Simulation summary

1. Ti2Mg2SrO7 (Imm2), neutral oxygen vacancy (V_O) (next to 2 Ti), 24-atom cell: DD-r2SCANH calculated largest gap near E_F 2.384 eV, calculated occupied-unoccupied gap 1.805 eV
2. SnGe4 (I41/a): PBEsol (remark: without LO-TO splitting) highest phonon wavenumber at q = 0 (without LO–TO splitting) 271 cm^-1